First-principles data

InCl3 on the hydroxylated (-111) facet of monoclinic-phase HfO2 bearing both terminal (2.3 nm⁻²) and bridging (2.3 nm⁻²) OH, intact molecule, surface coverage 0.76 nm^-2 | r²SCAN+rVV10 | shortest bond from adsorbate Cl to surface Hf: 2.63 Å | shortest bond from adsorbate In to surface O: 2.12 Å | largest change in In-Cl bond length on adsorption: 0.238 Å